DFT results

When interstitial-type H defect near the interface of an orthorhombic HfO2(100) layer on non-crystalline SiO2 (distance to interface 2 = 1.0 Å, in a-SiO2, CN(O) = 1 at q = +1, CN(Hf) = 1 and CN(Si) = 1 at q = -1) is calculated with HSE06 (remark: one site in one model; the H stays a proton, with its electrons on the stack's own atoms; this method missed its lab check), the defect effective U parameter centered on charge state 0 is -1.92 eV.
We ran r2SCAN on Pt on Si's site near the interface of pseudomorphic Si0.75Ge0.25 on Si(001) (1.9 Å into the Si from interface 1, at a site bonded to 4 Si) (remark: one site in one model) and found that its defect effective U parameter centered on charge state +1 is 0.18 eV, its defect effective U parameter centered on charge state 0 is 0.48 eV and its defect effective U parameter centered on charge state -1 is 0.29 eV.